Computed values

the gas-phase reaction TaCl4(OtBu) → TaCl3(OtBu) + Cl was studied in a collision-limit estimate on PBE0-D3(BJ) (remark: not checked against measurements), where its maximum possible log10 k∞ at 200 °C, k∞ in s⁻¹ equals -24.1, its maximum possible log10 k∞ at 300 °C, k∞ in s⁻¹ equals -16.8 and its maximum possible log10 k∞ at 400 °C, k∞ in s⁻¹ equals -11.7. Within r2SCAN-D4//ωB97X-D3(BJ) (ωB97X-V for some structures), the gas-phase abstraction Ni(dmap)2 + OH → Ni(CH3N(CH3)CHCH(CH3)O)(dmap) + H2O (dmap: 1-dimethylamino-2-propoxide) (remark: the same calculation in ωB97M-V missed its lab check on transition metals' reaction enthalpies; spin-contaminated) is found to have a ΔH of reaction at 298 K of -136.3 kJ/mol. monoclinic P21/c Hf0.5Zr0.5O2 with 6.25% La substitution on the cation sublattice and, on the O sublattice, 1.56% charge-compensating plus 3.12% uncompensated vacancies (fully relaxed, single Hf15Zr15La2O61 SQS) was studied in r2SCAN+rVV10, where its Z*(La), mean equals 4.04 e, its Z*(Hf), mean equals 5.16 e, its Z*(Zr), mean equals 5.08 e and its Z*(O), mean equals -2.65 e. Within harmonic transition-state theory on optB88-vdW//rev-vdW-DF2, the reaction CO2* → CO* + O* on Si-terminated CoSi2(111) precovered with 3.6 CO per nm² (1.12 nm² of surface per periodic cell) (remark: the same calculation in rev-vdW-DF2 missed its lab check on clean surfaces' barriers) is found to have a log10(k1/s⁻¹), forward step, T = 200 °C of 6.8, a log10(k1/s⁻¹), forward step, T = 300 °C of 8.1, a log10(k1/s⁻¹), forward step, T = 400 °C of 9.0 and a 300 °C reverse rate constant per site at unit coverages, log10(k/s⁻¹) of 10.9. Br_Se in free-standing monolayer 1T-HfSe2 was studied in r2SCAN+rVV10 with spin–orbit coupling (remark: a shallow level, mostly set by the cell's size; depends on the cell's size; such values missed their lab check), where its (1+/0) level relative to the valence band maximum equals 0.59 eV, its donor ionization energy (1+/0) equals 0.20 eV and its charge-state transition energy E(+1/0) on the absolute vacuum scale equals -5.13 eV. Within DD-PBE0, amorphous InGaZnO4 (quenching rate = 3 K/ps) with one O atom replaced by N (O site with bonds of 1.96 Å to Zn, 2.02 Å to Ga, and 2.19 and 2.26 Å to In before substitution) (remark: a learned potential made the glass; not checked against measurements, and a related check on crystals missed; a single hole may be bound too weakly; one site in one model) is found to have a donor ionization energy (1+/0) of 1.13 eV, a (0/1−) level's depth below the conduction band minimum of 1.55 eV, a (1+/0) level relative to the valence band maximum of 2.30 eV and an acceptor ionization energy (0/1−) of 1.88 eV. Within ωB97X-D3(BJ), gaseous TeF5⁻ (singlet, anion of: tellurium pentafluoride) is found to have a zero-point energy of 0.269 eV, a lowest harmonic frequency of 155 1/cm and a max. harmonic vib. freq. of 654 1/cm. The etch step (*Si)Si(OH)3 + H2O(g) → *SiH + Si(OH)4(g) (H2O breaking the last Si-Si back bond) on Si(111) with one H bonded to every outermost Si atom (simulation cell with a 1.15 nm² cross-section parallel to the surface) was studied in transition-state theory on ωB97M-V//r2SCAN+rVV10 with a CCSD(T) cluster correction (remark: r2SCAN+rVV10 missed its lab check on barriers; the reference surface relaxed to a lower form), where its log10 of the pseudo-first-order rate constant in s⁻¹ per free site, from the gas at 1 Torr and 25 °C equals -17.2, its log10 of the pseudo-first-order rate constant in s⁻¹ per free site, from the gas at 1 Torr and 250 °C equals -9.0, its log10 of the pseudo-first-order rate constant in s⁻¹ per free site, from the gas at 1 Torr and 600 °C equals -4.6, its log10 k_ads→TS (s⁻¹) at 25 °C, adsorbed state as reactant equals -13.1, its log10 k_ads→TS (s⁻¹) at 250 °C, adsorbed state as reactant equals -2.3 and its log10 k_ads→TS (s⁻¹) at 600 °C, adsorbed state as reactant equals 3.5. A Ga atom (bonded to 4 O at 1.79 to 1.91 Å) in amorphous In-Ga-Zn oxide (In:Ga:Zn = 1:3:2) (defect-free, quenched sample 5) was studied in HSE06 on r2SCAN geometries (remark: such values missed their lab check; a learned potential made the glass), where its C_Q(⁷¹Ga) equals 23.4 MHz. Within DFT (r2SCAN), an O atom (bonded to 3 In; 3.06 Å from the defect) at interstitial H (charge +1; as a hydroxyl; nearest metals In at 2.5 Å, In at 2.5 Å, In at 3.0 Å, In at 3.0 Å and In at 3.0 Å) in amorphous multicomponent oxide with In, Ga and Zn cations in a mole ratio of 5:1:3 (remark: such values missed their lab check; a learned potential made the glass) is found to have an oxygen-17 quadrupolar coupling C_Q of 6.32 MHz and a quadrupolar asymmetry of 0.50. A Si dangling bond (backed by three Si, a centre of the Pb family) near the interface of Si(110)/SiO2 system (0.9 Å into the Si from interface 1, total charge 0, reaction: Si• + H2 → Si-H + H) was studied in r2SCAN+rVV10 (remark: one path at one site in one model; the released atom ends up bonded, not free; the same calculation in HSE06 missed its lab check), where its energy change from the isolated neutral dangling bond and gaseous H2 to the initial state equals 0.15 eV, its energy at the top of the minimum-energy path relative to the unreacted neutral dangling bond and isolated H2 equals 1.11 eV, its final-state energy, EFS, with the bare neutral dangling bond and H2 in the gas phase as the energy zero equals 0.25 eV and its reaction energy from isolated reactants to isolated products equals 1.19 eV. Within harmonic transition-state theory on r2SCAN+rVV10//rev-vdW-DF2, the conversion of star-type C4* to CCC* by loss of C* on the aluminum-terminated (100) face of RuAl (star-C4: three bare carbon atoms around a fourth) (remark: the same calculation in rev-vdW-DF2 missed its lab check on barriers) is found to have a log10(k1/s⁻¹), forward step, T = 200 °C of 9.7, a log10(k1/s⁻¹), forward step, T = 300 °C of 10.3, a log10(k1/s⁻¹), forward step, T = 400 °C of 10.8 and a 300 °C reverse rate constant per site at unit coverages, log10(k/s⁻¹) of 0.1. polar Pca2₁ ZrO2 containing Zn on 3.12% of cation sites together with compensating O-site vacancies on 1.56% of O sites (at zero stress, single quasirandom Zr31ZnO63 supercell without domain walls, tensor axes: 1 long axis, 3 along P (P = 0 in fluorite)) was studied in r2SCAN+rVV10, where its electronic (clamped-ion) part of the piezoelectric coefficient e33 equals 0.62 C/m², its internal-strain part of the piezoelectric stress constant e33 equals -2.14 C/m² and its C33 at fixed internal atomic coordinates equals 416 GPa. A surface Al atom (bonded to 5 O; 0.9 Å below the surface's top heavy atom) of clean amorphous Al2O3 surface was studied in PBEsol ΔSCF on r2SCAN+rVV10 geometries (remark: one small patch, and a learned potential made the glass), where its Al 2p3/2 CLS relative to the substrate component equals -0.17 eV. Within RPBE//rev-vdW-DF2, H transfer to the surface (Si2H6* → SiH3SiH2* + H*) on the Si-terminated C54-TiSi2(111) slab with a preadsorbed Si adlayer of 8.8 atoms nm⁻² (1.36 nm² of surface per periodic cell) (remark: the reactant is unbound in this method, so this means little) is found to have an ETS − EIS, with the adsorbed reactant as initial state of 0.95 eV. A Zn atom (neighbours O at 1.89, 2.07 and 2.10 Å; nearest metal Ga at 2.79 Å; 1.72 Å from the defect) at an O vacancy (charge +1; the missing O was bonded to 1 Ga and 2 Zn; nearest metals Zn at 1.7 Å, Ga at 1.7 Å, Zn at 2.3 Å, Zn at 2.6 Å and Ga at 3.3 Å) in amorphous In-Ga-Zn oxide (In:Ga:Zn = 1:3:6) was studied in HSE06 on r2SCAN geometries (remark: a learned potential made the glass; this form is never the stable one in HSE06), where its spin-up minus spin-down s-electron count in the atomic PAW sphere equals 0.048 electrons, its l = 1 projected spin population in the atom's PAW augmentation sphere equals 0.045 electrons and its d contribution to the atomic spin moment inside the PAW sphere equals 0.009 electrons. A C atom (bonded to H, C and N; one of 2 alike) of intact adsorbed 1,3-dimethylimidazol-2-ylidene on amorphous SiO2 surface at a coverage of 4.1 Si-CH3 groups per nm² (adsorbate coverage of 0.69 per nm²) was studied in r2SCAN ΔSCF on r2SCAN+rVV10 geometries (remark: not checked against measurements; one small patch, and a learned potential made the glass), where its core-level C 1s binding-energy shift (relative to C bonded to H, C and N in gaseous IMe) equals 0.51 eV, its initial-state part of the C 1s shift (relative to C bonded to H, C and N in gaseous IMe) equals 1.34 eV and its final-state (screening) part of the C 1s shift (relative to C bonded to H, C and N in gaseous IMe) equals -0.83 eV. polar Pca2₁ Hf0.5Zr0.5O2 containing Ba on 6.25% of cation sites together with compensating O-site vacancies on 3.12% of O sites ((001)-oriented film at -2% biaxial strain, single Hf15Zr15Ba2O62 special quasirandom structure) was studied in DFT (LDA) (remark: not checked against measurements), where its mean static relative permittivity at constant strain equals 22.1, its low-frequency dielectric constant along the growth direction at constant strain equals 25.2, its mean optical dielectric constant equals 5.30, its static dielectric constant for E ∥ a (long axis), clamped cell equals 19.4, its strain-clamped static dielectric constant εbb equals 21.7 and its polar-axis (c) static dielectric constant, strain-clamped equals 25.2. Gd,Ta-codoped polar orthorhombic Hf0.5Zr0.5O2 (Pca2₁) with 12.5% Gd and 12.5% Ta on the cation sites (fully relaxed, single Hf12Zr12Gd4Ta4O64 SQS) was studied in DFT (r2SCAN) (remark: not checked against measurements), where its mean optical dielectric constant equals 4.90. the reaction Mo((CH3)3CNH)(NH)* → Mo((CH3)3CNH2)N* on Mo/N-terminated β-Mo2N(001) was studied in harmonic transition-state theory on optB88-vdW//rev-vdW-DF2 (remark: the same calculation in rev-vdW-DF2 missed its lab check on barriers), where its log10(k1/s⁻¹), forward step, T = 200 °C equals -10.4, its log10(k1/s⁻¹), forward step, T = 300 °C equals -6.2, its log10(k1/s⁻¹), forward step, T = 400 °C equals -3.2 and its log10(k_rev/s⁻¹) at 300 °C equals 1.0. Within r2SCAN+rVV10, the reaction Si-C + HF → Si-F + H-C of one molecule with one Si-C bond in CH2-bridged OSG (SiCOH) with CH2 at 25% of the bridging sites (modeled as Si32C16O48H32) (one bond chosen for a low TS, 1.85 Å long, coordination 2 O + 2 C at the attacked Si and 2 H + 2 Si at the leaving C, angles to the bond at that C 107°, 108°, 120°) (remark: this method missed its lab check on reaction energies; the glass is a bond-switching model) is found to have a ΔG of reaction at 25 °C, 1 bar per gas of -1.09 eV, a ΔG of reaction at 400 °C, 1 bar per gas of -0.56 eV and a ΔG of reaction at 900 °C, 1 bar per gas of 0.13 eV. Within DFT (r2SCAN), a regular C-C bond with added H near the interface of SiO2 on the polar faces of 4H-SiC (model 4) (1.1 Å into the 4H-SiC from its (0001) silicon-face interface with SiO2 (interface 1)) (remark: one site in one model; the passivant doesn't stay bonded at the defect; the defect moves or rebonds away from this site; the same calculation in HSE06 missed its lab check) is found to have a thermodynamic transition level ε(+1/0) relative to the 4H-SiC valence band maximum of 1.08 eV and a thermodynamic transition level ε(0/-1) relative to the 4H-SiC valence band maximum of 1.90 eV. Se segregated at the Σ9 (221)[1-10] symmetric tilt grain boundary in fcc Cu (solute on the Cu site 1.6 Å away from the interface plane, boundary area of 0.77 nm² per solute atom) was studied in DFT (r2SCAN) (remark: this method missed its lab check), where its solute binding energy relative to a substitutional site in bulk Cu, negative if bound equals -0.37 eV. one H2O molecule on free-standing monolayer h-BN with a ten-atom hole (two fused rings) whose 8 rim atoms each carry one H (the relaxed defect's two sides differ, and one is called the upper) was studied in RPBE-D3(0) on r2SCAN+rVV10 geometries (remark: r2SCAN+rVV10 missed its lab check on the few such cases measured; the molecule can also react with the sheet), where its adsorption energy (in its physisorption well on the upper side, negative if bound) equals -0.370 eV. an isolated neutral Kr–Sb atom pair (lowest state found, impact parameter b = 0, vs. Ecm) was studied in scalar-relativistic ωB97M-V (remark: not checked against measurements), where its minimum interatomic separation R_min in a collision at 1 eV equals 2.763 Å, its minimum interatomic separation R_min in a collision at 3 eV equals 2.249 Å, its minimum interatomic separation R_min in a collision at 10 eV equals 1.859 Å, its minimum interatomic separation R_min in a collision at 30 eV equals 1.547 Å, its minimum interatomic separation R_min in a collision at 100 eV equals 1.213 Å and its minimum interatomic separation R_min in a collision at 300 eV equals 0.937 Å. cyclo[C(C(CH2)2)CH(O)CHC(C)CHCH] adsorbed on Ru(0001) was studied in rev-vdW-DF2, where its shortest adsorbate-to-substrate C–Ru bond distance equals 1.97 Å, its shortest adsorbate-to-substrate O–Ru bond distance equals 1.99 Å, its longest C–C bond in the adsorbed species equals 1.54 Å and its C-O bond length of the adsorbed species equals 1.41 Å. gaseous NbCl2⁻ (anion of: niobium dichloride) was studied in ωB97M-V//ωB97X-D3(BJ) (remark: a ground state's spin is unsure), where its 2S+1 (ground state) equals 3. thermal ALD of RhSi on Si-terminated MnP-type RhSi(011) (axes b < a < c) from RhCl3, then SiHCl3, then H2 (doses: 10 Pa for 2 s then 100 Pa for 10 s then 100 Pa for 10 s, with 5 s purges) was studied in a mean-field microkinetic model on r2SCAN+rVV10//rev-vdW-DF2 (worse than guessing on published processes) (remark: this model missed its lab check; growth from the precursor alone may be false; saturation is unsure, as dense layers rebuild the surface; unlimited, CVD-like growth from an endless supply of gas, off the film's composition), where its net Rh growth per cycle at 300 °C equals 28 atoms/nm², its net Si growth per cycle at 300 °C equals 0.58 atoms/nm², its net Rh growth per cycle at 400 °C equals 1200 atoms/nm² and its net Si growth per cycle at 400 °C equals 5.7 atoms/nm². a vacancy of P beside a vacancy of P in the same plane in free-standing monolayer phosphorene was studied in hybrid DFT (HSE06) (remark: such values missed their lab check), where its acceptor ionization energy (0/1−) equals 1.84 eV, its (0/1−) level's depth below the conduction band minimum equals -0.25 eV and its charge-state transition energy E(0/-1) on the absolute vacuum scale equals -3.62 eV. Within r2SCAN + T-matrix and Boltzmann transport, Sb substituting for As (Sb_As) in ZB GaAs (uncharged defects, concentration 1×10^20 cm^-3) (remark: this method missed its lab check) is found to have a lattice thermal conductivity κL at 300 K for a boundary mean free path of 20 nm of 6.49 W/(m·K), a lattice thermal conductivity κL at 300 K for a boundary mean free path of 100 nm of 13.9 W/(m·K) and a lattice thermal conductivity κL at 300 K for a boundary mean free path of 1000 nm of 25.2 W/(m·K). Within r2SCAN+rVV10, MeOH adsorbed on TiN(111), with a full layer of O in the places of the next N (molecularly adsorbed at 1.08 per nm²) (remark: an idealized termination) is found to have a deformation energy of the substrate of 0.59 eV, a molecular deformation energy on adsorption of 0.02 eV, an adsorbate-surface interaction energy relative to the deformed fragments of -1.10 eV, a nonlocal dispersion contribution to the adsorption energy of -0.19 eV, an adsorption ΔZPE of 0.08 eV and a highest harmonic wavenumber of the adsorbate of 3771 1/cm. B-substituted m-phase Hf0.5Zr0.5O2 (P21/c) with a B cation fraction of 6.25% and a compensating O-vacancy fraction of 1.56% (fully relaxed, single Hf15Zr15B2O63 SQS) was studied in DFT (LDA) (remark: not checked against measurements), where its mean optical dielectric constant equals 4.96.